cubic Cu3Cd3P4 (No. 215) | PBEsol | density of states within about 0.4 eV of the Fermi level 0.458 states/eV per atom